DFT results

* copper at the Σ5 (310)[001] symmetric tilt grain boundary in fcc iridium, most stable site, one solute atom per 0.94 nm²: r²SCAN shortest Cu–Ir interatomic distance involving the solute 2.74 angstrom, QTAIM charge of the Cu solute 0.40 e, Voronoi atomic volume of segregated Cu 16.8 Å³